Q: What does r2SCAN+rVV10 give for the reaction SiH3(nBu) → SiH2(nBu)* + H* (with one of the surface's OH pulled off it and onto the Si in the product's settled form, so that the unit has no bond to the surface; SiH3(nBu) = butylsilane) on amorphous HfO₂ with 6.7×10¹⁴ OH/cm² (1.19 nm² cell) (remark: this method missed its lab check on barriers; one patch of a glass that a learned potential made)?
A: The activation energy from the adsorbed state is 0.96 eV and the E_TS relative to the separated reactants is 0.12 eV.

Task: estimate the optB88-vdW//r2SCAN+rVV10 result for the reaction Mo(cht)(CO)3 → C10H7MoO3* + H* (by C-H scission, on the surface's metal atoms; Mo(cht)(CO)3 = tricarbonyl(cycloheptatriene)molybdenum) at a full inhibitor layer of pyridine (bound by pyridine → C5H4N* + ½ H2; 4.5 per nm²), less one molecule per cell, on bare TiN(100) slab (1.78 nm² cell) (remark: not checked against measurements; its electronic state is in doubt).
Answer: activation energy from the adsorbed state 2.35 eV